W substituting for Ti in Ti2GaN (P63/mmc) (1 in 16) was studied in HSE06 hybrid DFT, where its substitution energy equals 2.4 eV. Within DFT (PBEsol), the (001) surface of MnNi2 (I41/amd) (16.2 Å film) is found to have a surface energy of 2.4 J/m². Within HISS, Ag4 Pt5(110) surface (I4/mmm) (film 12.0 angstroms in thickness) (remark: doubtful: it includes the strain energy of another functional's geometry) is found to have a surface energy of 1.3 J/m². NbIrCuAl (F-43m) was studied in r2SCAN meta-GGA, where its lattice constant a equals 6.160 Å. Sb2 Ti5 Zn1(100) surface (I4/mcm) (film 10.4 angstroms in thickness) was studied in DFT-LDA (remark: doubtful: it includes the strain energy of another functional's geometry), where its surface energy equals 1.8 J/m². Within HSE06 hybrid DFT, Al1 Ga3 P1 Sb3(11-20) surface (P3m1) (film 10.5 angstroms in thickness) is found to have an ionization energy of 5.1 eV. Within r2SCAN meta-GGA, the In(Si) defect in ZnSiO3 (zinc metasilicate) (Pnma) (12.5% In doping) is found to have a lattice constant a of 5.002 Å, a lattice constant b of 7.150 Å, a lattice constant c of 4.865 Å, a mean distance from the doped site to its 6 nearest neighbours of 2.071 Å and a change in volume per atom of 5.344 %. The Ti(V) defect in Cr1 V3 Zr2 (R-3m) (1/12 substitution) was studied in r2SCAN meta-GGA, where its substitution energy equals 0.3 eV. In1 S3 Sb1 (C2/m) was studied in SevenNet-l3i5+D3(BJ) (machine-learned potential), where its volume equals 24 Å³ per atom. Within DFT (PBEsol), Cd1 Cu2 S2 Si1 Te2(110) surface (Fmm2) (film 5.8 angstroms in thickness) is found to have an electron affinity of 4.9 eV. The Ca(Na) defect (7-fold site) in Na2 Pd1 S2 (Cmc2_1) (1/12 substitution) was studied in DFT (PBEsol), where its substitution energy equals -1.3 eV. Within r2SCAN meta-GGA, the (0001) surface of NbNi3 (R-3m) (12.8 Å film) is found to have a density of states within about 0.2 eV of the Fermi level of 0.460 states/eV per atom. The Cd(Cu) defect in Cu1 K1 Te1 (P6_3/mmc) (1/8 substitution) was studied in HSE06 hybrid DFT (remark: doubtful), where its net spin moment of the cell equals 0.000 μB and its largest spin moment on one atom equals 0.000 μB. Within PBEsol+DMFT, the Mo(Fe) defect in L12 FePd3 (1/8 substitution) is found to have a largest lasting moment of a d shell in the paramagnet of 3.077 μB and a largest instantaneous moment of a d shell of 3.179 μB. Al substituting for Si in Ni7Si (Fm-3m) (1 in 4) was studied in DFT (PBEsol), where its density of states within about 0.4 eV of the Fermi level equals 1.291 states/eV per atom, its net spin moment of the cell equals 9.696 μB and its largest spin moment on one atom equals 0.499 μB. Within HSEsol, ZrW2O8 (zirconium tungstate) (C2/m) is found to have a median energy of the optical transitions of 8.256 eV. Mg1 Pb2 Se3 (P-3m1) was studied in optB86b-vdW, where its calculated smallest direct gap equals 0.507 eV. The (010) surface of WCrO4 (Cmmm) (10.0 Å film) was studied in r2SCAN meta-GGA (remark: not the ground state), where its mean distance to the nearest neighbour equals 1.928 Å, its distance between the film's outermost nuclei equals 9.337 Å and its shortest distance between two atoms equals 1.892 Å. Within HSE06 hybrid DFT, the Cd(Sn) defect (site 2 of 5) in Rh3 Sn5 Y2 (Cmc2_1) (5% Cd doping) is found to have a density of states within about 0.4 eV of the Fermi level of 0.352 states/eV per atom. The neutral V(As) defect (site 4 of 4) in As4 In7 N2 P1 (Imm2) (28-atom host supercell, chemical potentials taken from the elemental phases) was studied in HSE06 hybrid DFT (remark: doubtful: it includes the strain energy of another functional's geometry), where its formation energy equals 2.2 eV. Within PBEsol+SOC, a neutral P-on-Ru antisite in PrRu4P12 (Im-3) (34-atom cell) is found to have a density of states within about 0.4 eV of the Fermi level of 0.410 states/eV per atom, a net spin moment of the cell of 4.707 μB, a largest spin moment on one atom of 2.006 μB and a largest orbital moment on one atom, in size of 1.353 μB. The Cl(Te) defect in CdI2-type palladium ditelluride (1/36 substitution) was studied in HSE06 hybrid DFT, where its density of states within about 0.4 eV of the Fermi level equals 0.388 states/eV per atom. Cu2 Y3(100) surface (Cmmm) (film 6.6 angstroms in thickness) was studied in optB88-vdW (remark: doubtful: it includes the strain energy of another functional's geometry), where its surface energy equals 1.4 J/m². Within r2SCAN meta-GGA, the (100) surface plane of MgSeO4 (magnesium selenate) (I-4) (film 8.1 angstroms in thickness) is found to have an ionization energy of 9.1 eV.